Calculated properties

r2SCAN meta-GGA run on Zr4Co3Rh (R-3m) finished: absorption of a small sphere in water (400 to 700 nm) = 12 μm²/μm³, absorption of a small sphere in water (700 to 1350 nm) = 6.9 μm²/μm³
r2SCAN meta-GGA run on B2 AlSc (Pm-3m) finished: absorption of a small sphere in water (400 to 700 nm) = 14 μm²/μm³, absorption of a small sphere in water (700 to 1350 nm) = 2.8 μm²/μm³